Relaxed structures from a DFT study of interstitial H near the interface of amorphous Y2O3 on amorphous SiO2

They can include metastable forms and reference structures, such as a clean host or a free molecule. Learned potentials proposed many of the starting structures, and made any amorphous part.

A periodic cell (HO260Si70Y80, net moment 1 μB), relaxed in HSE06:
411
Lattice="11 11 0 -11 11 0 0 0 24.2653" pbc="T T T"
Y -9.785 11.938 0.013
Si 1.248 5.882 0.158
Si 1.242 16.885 0.17
Y -1.941 6.678 0.424
Y -1.946 17.682 0.409
O -0.59 2.274 0.545
O -0.214 5.28 0.526
Y -3.691 9.634 0.464
Y 7.31 9.636 0.491
O -0.583 13.273 0.529
O -0.224 16.279 0.515
O -4.03 7.537 0.638
O 6.962 7.543 0.647
Si -6.718 11.882 0.603
Si 4.279 11.885 0.624
O 1.306 7.421 0.696
O 1.301 18.419 0.716
O 2.4 5.147 1.028
O -2.267 11.249 0.999
O -5.299 11.284 1.02
O 8.717 11.263 1.021
O 2.38 16.14 1.049
Y 5.142 6.655 1.139
O 5.667 11.251 1.089
Y -5.849 6.68 1.171
O -5.481 15.545 1.214
O 5.532 15.568 1.227
O -1.837 8.57 1.439
O -1.843 19.568 1.451
O -3.056 3.057 1.697
O -7.161 8.35 1.714
O 3.855 8.359 1.677
O -7.708 12.567 1.723
O 3.294 12.591 1.734
O -3.046 14.04 1.686
O -10.204 11.074 1.915
O 0.818 11.069 1.877
Y -7.242 14.716 2.097
Y 3.77 14.747 2.098
Y -0.923 3.959 2.284
O -2.374 5.819 2.331
Y -0.926 14.947 2.256
O -2.375 16.809 2.303
O -4.166 9.632 2.585
O 6.872 9.639 2.625
Y -3.859 12.05 2.65
Y 7.146 12.084 2.659
Y 2.092 7.059 2.812
Y -0.824 9.972 2.751
Y 2.102 18.069 2.837
Y -0.844 20.977 2.788
Y -3.345 7.725 3.136
Y 7.661 7.707 3.129
O -5.433 13.645 3.103
O 5.557 13.672 3.12
Y -4.06 4.419 3.218
Y -4.069 15.408 3.184
O -5.101 6.439 3.3
O 5.904 6.428 3.261
Y 1.891 12.076 3.422
Y -9.117 12.067 3.475
O 0.472 2.836 3.561
O 3.309 5.181 3.639
Y 4.814 9.434 3.602
O 0.446 13.822 3.572
Y -6.151 9.423 3.71
O 3.321 16.179 3.671
O 0.752 19.622 3.735
O 0.526 5.737 3.784
O 0.793 8.623 3.761
O 0.533 16.74 3.81
O -2.084 11.531 3.928
O 8.877 11.502 3.961
O -2.208 14.861 4.342
O -2.192 3.801 4.35
O 3.435 7.891 4.423
O -1.926 8.758 4.396
O 3.281 10.717 4.416
O -1.957 19.749 4.441
O -7.605 7.914 4.488
O -7.664 10.748 4.451
O -4.877 11.344 4.51
O 6.049 11.355 4.482
O -8.032 13.543 4.863
O 2.932 13.51 4.89
Y 1.678 4.334 5.029
Y -0.529 7.205 4.971
Y 1.671 15.329 5.032
Y -0.535 18.208 4.982
Y -1.03 2.041 5.111
Y 4.584 6.145 5.141
Y -1.156 13.136 5.129
O -4.635 8.387 5.248
O 6.295 8.39 5.225
O 0.644 11.292 5.185
Y -5.889 13.156 5.184
Y 5.077 13.176 5.187
Y 4.581 17.182 5.201
O -10.326 11.362 5.284
O -5.005 15.315 5.343
Y -9.021 9.358 5.443
Y -3.293 10.233 5.435
Y 7.592 10.223 5.383
O 6.014 15.29 5.391
Y 2.098 9.242 5.492
H -0.139 10.876 5.624
O -1.827 6.249 6.404
O -1.84 17.3 6.425
O 0.489 3.01 6.541
Y -3.042 4.45 6.531
O 2.968 5.452 6.508
O 0.446 13.979 6.54
Y -3.109 15.539 6.54
O 2.951 16.44 6.521
O 0.746 7.799 6.607
O 8.282 13.145 6.595
O -2.828 13.309 6.615
O 0.714 18.877 6.624
Y -8.869 12.443 6.75
Y 2.112 12.47 6.806
O -6.685 12.526 7.172
O 4.291 12.509 7.191
O 4.062 8.278 7.335
Y 6.258 8.014 7.449
O -6.808 8.172 7.386
O 6.635 10.427 7.438
Y -4.59 7.997 7.487
O -8.831 10.385 7.521
O -4.386 10.446 7.453
O 2.058 10.425 7.507
O -4.407 16.897 7.943
O -4.316 5.862 7.958
Y 2.304 6.967 7.995
Y 2.346 18.016 7.975
Y -1.061 6.709 8.397
O -2.108 8.793 8.433
Y -0.059 9.998 8.364
Y -6.641 10.272 8.407
Y 4.289 10.309 8.435
Y -3.318 12.18 8.377
Y 7.666 12.178 8.398
Y -1.028 17.758 8.395
O -1.98 19.923 8.42
Y 0.068 20.996 8.364
Y -0.079 3.234 8.644
O -1.934 4.472 8.608
Y -0.141 14.269 8.645
O -1.963 15.544 8.612
O 0.827 16.338 8.725
O 0.839 5.315 8.757
O -1.097 1.134 8.943
O 2.106 2.181 8.933
O 2.105 13.212 8.935
Y -6.714 13.868 8.856
Y 4.292 13.884 8.871
O -1.13 12.204 9.008
O 0.545 8.123 9.173
O 0.608 19.129 9.189
O 6.507 13.89 9.324
O -4.496 13.901 9.36
O -5.149 8.733 9.531
O 5.814 8.753 9.501
Y -3.75 4.933 9.832
Y -3.779 15.961 9.827
O -6.407 12.062 9.918
O 4.576 12.077 9.938
O 2.753 6.998 10.288
Y -3.198 9.065 10.344
Y 7.81 9.091 10.274
O 3.208 9.741 10.347
O -2.419 17.88 10.34
O 2.773 17.985 10.287
O -2.411 6.836 10.369
O -7.762 9.718 10.355
O -10.295 10.633 10.377
O 0.673 10.655 10.374
O -3.277 11.237 10.48
O 7.724 11.248 10.47
O 3.611 4.154 10.619
O 3.605 15.148 10.627
Y 1.628 5.204 10.731
Y 1.625 16.21 10.693
O 0.167 3.398 10.946
Y -8.441 11.78 10.854
Y 2.517 11.807 10.867
O 0.157 14.428 10.933
O -5.483 5.956 11.068
O 5.5 5.985 11.071
Y 1.301 8.617 11.087
Y 9.888 11.736 11.108
Y -1.138 11.751 11.142
Y 1.338 19.607 11.112
Y -6.431 8.035 11.154
Y 4.552 8.057 11.159
O -0.026 6.503 11.506
Y -4.844 12.588 11.476
Y 6.146 12.559 11.508
O -0.038 17.508 11.478
O -1.265 9.456 11.633
O -1.282 20.469 11.618
Si 4.661 4.758 11.732
Si -1.608 6.382 11.712
Si 4.664 15.745 11.735
Si -1.621 17.405 11.684
O -2.251 4.884 11.892
O -2.284 15.913 11.863
O -2.71 13.308 12.078
O 8.291 13.287 12.071
O -5.319 14.608 12.13
O 5.673 14.579 12.124
O 0.858 1.442 12.412
O -4.582 9.032 12.403
O 6.409 9.057 12.377
O 0.834 12.479 12.419
Si 0.482 2.985 12.492
Si 0.468 14.026 12.481
O -6.859 11.941 12.566
O 4.106 11.932 12.574
O -7.937 8.4 12.819
O 3.05 8.414 12.819
Si -2.283 3.58 12.904
O 3.691 5.44 12.93
Si -2.299 14.617 12.892
O 1.642 15.076 12.943
O 3.713 16.437 12.941
O -2.071 18.342 12.948
O 1.642 4.049 12.963
O -2.063 7.33 12.967
Si -1.464 8.84 13.107
Si -1.475 19.853 13.091
O -0.78 3.311 13.444
O -0.79 14.377 13.43
O 0.027 8.709 13.745
O 0.015 19.714 13.736
Si -4.118 9.705 13.795
Si 6.873 9.716 13.775
O 6.223 11.255 13.849
Si 2.388 5.197 13.86
O -2.476 9.839 13.87
O 8.513 9.85 13.858
O -4.756 11.246 13.865
Si 2.392 16.211 13.851
O 1.345 6.44 14.015
Si -6.408 11.481 14.021
Si 4.568 11.48 14.027
O 1.352 17.459 14.004
O -3.18 4.021 14.149
O -3.188 15.051 14.143
Si -7.55 8.619 14.354
Si 3.442 8.618 14.356
O -6.907 10.064 14.563
O 4.079 10.065 14.58
Si 0.843 7.775 14.808
Si 0.843 18.79 14.8
O 4.448 7.47 14.937
O -6.555 7.471 14.952
O 6.561 8.892 15.136
O -4.192 6.263 15.197
O -4.429 8.878 15.155
O -6.88 12.528 15.157
O 4.108 12.533 15.162
O -4.183 17.28 15.199
O 2.127 8.583 15.3
O 2.124 19.606 15.285
O 2.683 4.752 15.368
O 2.674 15.76 15.36
Si -3.656 4.775 15.476
Si -3.656 15.79 15.48
Si -5.102 7.504 15.674
Si 5.898 7.517 15.665
O 0.088 4.223 15.968
O 0.084 15.232 15.97
O -0.062 7.532 16.108
O -4.884 14.941 16.075
O 6.118 14.922 16.068
O -0.047 18.54 16.11
Si 1.64 4.126 16.437
Si 1.637 15.14 16.436
O 1.973 2.563 16.457
O -2.413 4.802 16.526
O 1.971 13.577 16.468
O -2.415 15.807 16.532
Si -7.649 12.746 16.56
Si 3.345 12.754 16.568
O -1.62 2.295 16.845
O -1.616 13.302 16.847
Si -1.172 3.844 16.918
Si -1.172 14.852 16.923
O -5.218 7.456 17.307
O 5.782 7.471 17.297
O -8.131 11.395 17.288
O 2.86 11.402 17.294
O -4.125 12.687 17.294
O 6.875 12.68 17.31
Si -5.087 14.01 17.361
Si 5.915 14.005 17.363
O -6.638 13.626 17.457
O 4.364 13.625 17.464
Si -0.427 7.894 17.637
O -1.927 8.476 17.645
Si -0.417 18.902 17.64
O -1.916 19.489 17.637
O 1.735 4.909 17.855
Si -2.61 12.558 17.889
Si 8.394 12.559 17.899
O 1.735 15.926 17.852
O -6.834 9.322 17.984
O 4.175 9.337 17.982
O -4.215 9.7 18.101
O 6.797 9.705 18.105
O -2.065 11.065 18.108
O 8.943 11.07 18.136
Si -5.425 8.668 18.369
Si 5.581 8.677 18.366
O 0.516 8.954 18.418
O 0.523 19.957 18.431
O -0.658 4.052 18.45
O -0.323 6.55 18.484
Si -2.667 9.628 18.491
Si 8.343 9.628 18.5
O -0.655 15.059 18.455
O -0.326 17.558 18.488
Si -7.559 10.632 18.574
Si 3.438 10.637 18.576
O -4.654 14.842 18.682
O 6.351 14.853 18.673
Si 0.436 5.177 18.814
Si 0.438 16.187 18.818
O -6.508 11.637 19.27
O 4.48 11.645 19.28
O -2.631 13.296 19.333
O 8.376 13.312 19.335
O 2.381 10.146 19.688
O -8.614 10.155 19.694
Si 1.09 9.212 19.916
Si -3.833 14.199 19.923
Si 7.171 14.216 19.918
Si 1.1 20.213 19.928
O -5.401 8.43 19.976
O 5.605 8.43 19.97
O 8.493 9.247 20.076
O -2.518 9.27 20.073
O 0.888 5.223 20.348
O 0.895 16.231 20.351
O 1.365 7.817 20.71
Si -6.005 12.126 20.717
Si 5.012 12.129 20.717
O -4.853 13.252 20.73
O 6.15 13.268 20.72
O 1.39 18.817 20.714
O -3.262 4.385 20.848
O 0.049 10.065 20.823
O 0.059 21.056 20.845
O -3.261 15.366 20.854
O 3.286 6.066 21.023
O 3.296 17.041 21.052
Si 1.705 6.306 21.231
Si 1.716 17.305 21.243
O -2.619 6.901 21.326
O 5.685 10.822 21.349
O -2.618 17.884 21.344
Si -5.533 9.202 21.425
Si 5.482 9.212 21.415
O -5.361 10.816 21.372
Si -2.698 8.505 21.463
Si 8.307 8.489 21.471
O -7.252 12.78 21.495
O 3.775 12.769 21.521
O -5.119 6.092 21.647
O 5.874 6.073 21.621
Si -3.57 5.656 21.788
Si -3.58 16.64 21.789
Si 4.376 5.789 22.188
O -6.804 8.816 22.227
O -4.086 8.89 22.225
O 4.198 8.858 22.21
O 6.916 8.879 22.227
Si 4.39 16.787 22.218
Si -0.301 10.031 22.407
Si -0.301 21.023 22.429
O -6.615 15.178 22.49
O 4.435 15.171 22.515
O -1.555 8.95 22.556
O -1.552 19.935 22.566
O 1.324 6.067 22.775
Si -7.359 13.763 22.781
Si 3.678 13.761 22.799
O 1.325 17.076 22.787
O 10.199 11.45 23.042
O -0.79 11.461 23.02
O -3.209 5.257 23.304
O 1.01 9.77 23.257
O -2.957 12.883 23.316
O 8.034 12.888 23.334
O -3.241 16.245 23.311
O 1.004 20.762 23.287
O 2.212 2.711 23.419
O 2.245 13.724 23.429
O 4.048 6.614 23.511
O 4.047 17.593 23.547
Y -8.124 8.716 23.944
Y 2.879 8.725 23.92
O -6.26 13.181 23.909
O 4.769 13.171 23.934
O -7.7 10.893 24.1
O 3.297 10.907 24.109
Y -4.192 14.387 24.122
Y 6.821 14.42 24.127
Y 1.217 11.949 24.238
Si -1.73 12.338 24.154
Si 9.265 12.342 24.168

A periodic cell (HO260Si70Y80, charge -1), relaxed in HSE06:
411
Lattice="11 11 0 -11 11 0 0 0 24.2653" pbc="T T T"
Y -9.791 11.948 0.014
Y 1.212 11.958 -0.001
Si 1.234 5.875 0.158
Si 1.23 16.881 0.188
Y -1.967 6.684 0.43
Y -1.959 17.674 0.445
O -0.597 2.281 0.543
O -0.237 5.29 0.519
Y -3.715 9.637 0.485
Y 7.299 9.637 0.498
O -0.596 13.275 0.543
O -0.234 16.283 0.549
O -4.058 7.535 0.639
O 6.952 7.543 0.644
Si -6.73 11.894 0.608
Si 4.269 11.898 0.615
O 1.307 7.416 0.687
O 1.299 18.42 0.721
O 2.373 5.124 1.029
O -5.316 11.298 1.04
O -2.296 11.261 0.992
O 8.708 11.269 1.01
O 5.665 11.278 1.077
O 2.378 16.137 1.053
Y -5.873 6.67 1.18
Y 5.133 6.664 1.156
O -5.498 15.555 1.225
O 5.505 15.558 1.232
O -1.866 8.578 1.438
O -1.855 19.573 1.46
O -7.17 8.359 1.715
O 3.839 8.362 1.684
O -7.726 12.591 1.714
O 3.272 12.617 1.703
O -3.071 14.054 1.688
O 7.934 14.06 1.691
O -10.209 11.082 1.915
O 0.795 11.084 1.893
Y -7.251 14.734 2.132
Y 3.75 14.752 2.148
Y -0.937 3.965 2.281
O -2.389 5.823 2.335
Y -0.956 14.94 2.318
O -2.394 16.826 2.347
O -4.183 9.633 2.598
O 6.851 9.645 2.619
Y -3.863 12.071 2.663
Y 7.139 12.086 2.659
Y 2.08 7.078 2.815
Y -0.848 9.988 2.762
Y 2.092 18.084 2.849
Y -0.85 20.986 2.789
Y -3.367 7.724 3.146
O -5.445 13.664 3.114
O 5.555 13.671 3.118
Y -4.072 4.419 3.22
Y 7.641 7.724 3.157
Y -4.078 15.42 3.21
O -5.115 6.431 3.3
O 5.88 6.452 3.276
Y -9.125 12.082 3.474
Y 1.849 12.116 3.458
O 0.46 2.844 3.555
O 3.299 5.226 3.644
Y 4.796 9.442 3.625
O 0.435 13.856 3.601
O 0.738 8.627 3.702
Y -6.162 9.444 3.716
O 3.305 16.226 3.681
O 0.745 19.643 3.741
O 0.511 5.745 3.777
O 0.518 16.769 3.825
O -2.112 11.51 3.919
O 8.876 11.507 3.954
O -2.208 3.789 4.341
O -2.215 14.795 4.335
O -1.95 8.743 4.41
O 3.322 10.774 4.386
O -7.614 7.94 4.495
O 3.372 7.95 4.45
O -7.677 10.77 4.455
O -4.896 11.356 4.511
O 6.062 11.36 4.486
O -1.963 19.77 4.45
O -8.032 13.571 4.843
O 2.951 13.574 4.864
Y 1.664 4.351 5.019
Y -0.545 7.211 4.966
Y 1.653 15.357 5.048
Y -0.541 18.236 4.996
Y -1.035 2.044 5.106
Y 4.554 6.215 5.163
O 6.3 8.391 5.24
O 0.723 11.397 5.236
Y -1.093 12.996 5.193
Y -5.886 13.178 5.193
Y 5.071 13.172 5.183
Y 4.579 17.217 5.216
O -4.657 8.366 5.251
O -10.334 11.377 5.28
Y -9.028 9.379 5.448
Y 1.952 9.405 5.396
Y -3.311 10.225 5.435
Y 7.59 10.239 5.398
O -5.019 15.35 5.357
O 6.005 15.296 5.393
O -1.803 6.197 6.386
O -1.842 17.31 6.425
O 0.482 3.019 6.532
Y -3.056 4.434 6.532
O 2.898 5.519 6.482
Y -3.089 15.522 6.522
O 2.943 16.474 6.53
O 0.674 7.957 6.592
O 8.274 13.134 6.592
O -2.839 13.336 6.612
O 0.459 14.017 6.562
O 0.698 18.919 6.642
Y -8.873 12.461 6.749
Y 2.094 12.471 6.749
H -1.668 10.945 6.783
O 4.29 12.51 7.174
O -6.702 12.556 7.161
O -6.815 8.183 7.404
O 4.138 8.215 7.39
O -4.462 10.448 7.438
O 6.625 10.444 7.438
Y -4.543 8.007 7.512
Y 6.319 7.994 7.48
O -8.843 10.406 7.523
O 2.097 10.411 7.515
Y 2.266 7.052 7.942
O -4.299 5.854 7.971
O -4.379 16.875 7.969
Y 2.346 18.038 7.985
Y -0.04 10.025 8.233
Y -3.248 12.117 8.311
Y -1.121 6.696 8.396
O -2.297 8.671 8.382
Y -6.63 10.266 8.391
Y 4.306 10.3 8.395
Y 7.662 12.176 8.403
Y -1.034 17.751 8.402
O -2.011 19.909 8.421
Y 0.06 20.989 8.352
Y -0.085 3.242 8.63
O -1.951 4.452 8.619
O -1.939 15.556 8.62
O 0.812 5.343 8.724
Y -0.114 14.284 8.657
O 0.84 16.358 8.745
O -1.099 1.135 8.931
O 2.107 2.212 8.926
O 2.109 13.211 8.942
Y -6.69 13.87 8.852
Y 4.274 13.875 8.855
O -1.092 12.241 9.004
O 0.453 8.155 9.144
O 0.591 19.134 9.204
O 6.499 13.88 9.343
O -4.471 13.865 9.365
O 5.846 8.766 9.517
O -5.157 8.738 9.55
Y -3.758 4.923 9.847
Y -3.756 15.931 9.832
O -6.415 12.062 9.906
O 4.58 12.066 9.917
O 2.718 7.023 10.239
Y 7.819 9.084 10.309
O 3.202 9.735 10.321
O 0.666 10.654 10.297
O 2.772 17.998 10.295
O -2.412 6.819 10.395
Y -3.204 9.036 10.359
O -7.77 9.722 10.37
O -10.298 10.645 10.362
O -2.405 17.874 10.358
O -3.244 11.213 10.454
O 7.736 11.247 10.476
O 3.615 4.166 10.607
O 3.613 15.15 10.63
Y 1.63 5.213 10.68
Y 1.636 16.222 10.709
Y -8.435 11.785 10.841
Y 2.515 11.797 10.82
O 0.158 3.403 10.931
O 0.173 14.445 10.948
Y 1.267 8.633 11.035
O -5.483 5.964 11.081
O 5.5 5.997 11.055
Y 4.534 8.061 11.123
Y -1.121 11.738 11.109
Y 9.895 11.744 11.097
Y 1.333 19.623 11.116
Y -6.44 8.044 11.16
Y -4.817 12.593 11.42
O -0.015 6.499 11.506
Y 6.143 12.567 11.487
O -0.024 17.515 11.506
O -1.234 9.441 11.635
O -1.257 20.477 11.638
Si 4.671 4.765 11.715
Si -1.595 6.372 11.727
Si 4.668 15.747 11.741
Si -1.607 17.405 11.701
O -2.241 4.878 11.914
O -2.261 15.909 11.884
O -2.697 13.303 12.063
O 8.292 13.283 12.076
O -5.3 14.616 12.094
O 5.682 14.586 12.133
O 0.879 1.452 12.397
O -4.582 9.03 12.416
O 6.414 9.057 12.381
O 0.845 12.462 12.393
Si 0.492 2.993 12.472
Si 0.482 14.01 12.484
O -6.833 11.944 12.553
O 4.116 11.932 12.555
O -7.945 8.394 12.831
O 3.047 8.404 12.802
Si -2.273 3.568 12.913
O 1.645 4.065 12.933
O 3.707 5.44 12.925
Si -2.282 14.6 12.893
O 3.711 16.433 12.948
O -2.045 7.327 12.981
O 1.652 15.053 12.971
O -2.063 18.348 12.961
Si -1.449 8.839 13.113
Si -1.464 19.857 13.108
O -0.766 3.296 13.441
O -0.778 14.343 13.439
Si 2.395 5.2 13.84
O 0.03 8.716 13.772
Si -4.109 9.707 13.802
Si 6.876 9.718 13.778
O 0.021 19.716 13.763
O -2.468 9.841 13.863
O 8.517 9.853 13.867
O -4.744 11.245 13.884
O 6.227 11.257 13.854
Si 2.397 16.201 13.864
O 1.352 6.44 14.018
Si -6.396 11.485 14.011
Si 4.57 11.478 14.009
O 1.355 17.448 14.02
O -3.177 15.029 14.145
O -3.162 4.005 14.168
Si 3.449 8.611 14.334
Si -7.543 8.62 14.36
O -6.905 10.068 14.555
O 4.085 10.058 14.557
Si 0.857 7.774 14.813
Si 0.854 18.783 14.813
O 4.456 7.465 14.921
O -6.541 7.476 14.953
O 6.567 8.888 15.139
O -6.887 12.528 15.149
O 4.094 12.524 15.148
O -4.18 6.26 15.2
O -4.411 8.877 15.164
O -4.178 17.271 15.193
O 2.685 4.736 15.346
O 2.144 8.58 15.295
O 2.137 19.596 15.301
O 2.684 15.761 15.378
Si -3.649 4.771 15.482
Si -3.652 15.781 15.472
Si -5.088 7.504 15.675
Si 5.902 7.51 15.655
O 0.088 4.218 15.958
O 0.088 15.234 15.976
O -0.035 7.52 16.122
O -4.881 14.934 16.069
O 6.118 14.926 16.071
O -0.035 18.528 16.124
Si 1.642 4.129 16.423
Si 1.64 15.138 16.445
O 1.976 2.566 16.469
O -2.411 4.796 16.541
O 1.968 13.573 16.47
O -2.414 15.801 16.53
Si -7.647 12.744 16.555
Si 3.34 12.744 16.557
O -1.613 2.29 16.842
O -1.609 13.298 16.849
Si -1.165 3.839 16.916
Si -1.17 14.849 16.924
O -5.208 7.453 17.31
O 5.78 7.462 17.289
O -8.131 11.393 17.285
O 2.856 11.395 17.289
O -4.117 12.685 17.296
O 6.878 12.68 17.304
Si -5.082 14.007 17.358
Si 5.913 14.002 17.36
O -6.631 13.617 17.453
O 4.363 13.614 17.451
Si -0.421 7.893 17.642
O -1.919 8.483 17.633
Si -0.416 18.898 17.647
O -1.914 19.487 17.635
O 1.737 4.931 17.832
Si -2.604 12.559 17.894
Si 8.395 12.559 17.895
O 1.733 15.919 17.865
O -6.828 9.32 17.973
O 4.173 9.329 17.969
O -4.208 9.699 18.102
O 6.795 9.697 18.097
O -2.061 11.067 18.121
O 8.938 11.069 18.136
O -0.639 4.045 18.445
Si -5.421 8.668 18.368
Si 5.578 8.669 18.358
O 0.518 8.952 18.428
O 0.521 19.955 18.438
O -0.335 6.55 18.494
Si -2.661 9.625 18.492
Si 8.34 9.625 18.497
O -0.659 15.058 18.458
O -0.33 17.556 18.5
Si -7.557 10.625 18.569
Si 3.44 10.629 18.569
O -4.65 14.846 18.674
O 6.338 14.845 18.675
Si 0.444 5.181 18.806
Si 0.434 16.184 18.828
O -6.506 11.629 19.265
O 4.49 11.633 19.264
O -2.626 13.306 19.333
O 8.379 13.321 19.327
O -8.608 10.141 19.69
O 2.389 10.14 19.687
Si 1.093 9.214 19.925
Si -3.832 14.206 19.921
Si 7.166 14.212 19.917
Si 1.097 20.213 19.935
O -5.406 8.435 19.975
O 5.599 8.428 19.963
O 8.489 9.247 20.073
O -2.51 9.253 20.069
O 0.905 5.221 20.336
O 0.884 16.228 20.361
O 1.362 7.817 20.717
Si -6.002 12.126 20.71
Si 5.005 12.125 20.707
O 6.158 13.248 20.714
O -4.852 13.252 20.717
O 1.369 18.817 20.728
O -3.276 4.386 20.846
O 0.057 10.073 20.83
O 0.061 21.07 20.843
O -3.268 15.375 20.853
O 3.289 6.073 21.029
O 3.279 17.055 21.054
Si 1.706 6.304 21.235
O -2.625 6.895 21.337
Si 1.699 17.304 21.258
O -2.622 17.888 21.343
Si -5.532 9.206 21.426
Si 5.471 9.203 21.413
O -5.354 10.819 21.367
O 5.658 10.815 21.354
Si -2.695 8.5 21.466
Si 8.303 8.493 21.471
O -7.249 12.782 21.483
O 3.764 12.784 21.484
O -5.132 6.095 21.638
O 5.872 6.08 21.634
Si -3.586 5.654 21.792
Si -3.581 16.645 21.797
Si 4.373 5.792 22.198
O -6.804 8.829 22.231
O 4.189 8.836 22.206
O -4.085 8.891 22.222
O 6.909 8.881 22.22
Si 4.377 16.792 22.216
Si -0.302 10.038 22.416
Si -0.304 21.034 22.428
O -6.618 15.178 22.483
O 4.416 15.176 22.499
O -1.549 8.947 22.551
O -1.557 19.947 22.56
O 1.315 6.051 22.772
Si -7.363 13.762 22.772
Si 3.66 13.761 22.776
O 1.307 17.067 22.799
O -0.8 11.465 23.025
O 10.196 11.46 23.037
O -3.236 5.252 23.308
O 1.004 9.775 23.268
O -2.957 12.91 23.31
O 8.034 12.904 23.323
O -3.239 16.249 23.317
O 0.998 20.767 23.287
O 2.201 2.706 23.39
O 2.222 13.718 23.391
O 4.039 6.607 23.524
O 4.038 17.6 23.544
Y 2.873 8.727 23.927
O -6.266 13.179 23.899
O 4.759 13.163 23.894
Y -8.129 8.72 23.951
O -7.707 10.898 24.108
O 3.294 10.903 24.108
Y -4.204 14.397 24.134
Y 6.795 14.411 24.133
Si -1.741 12.349 24.156
Si 9.257 12.352 24.163
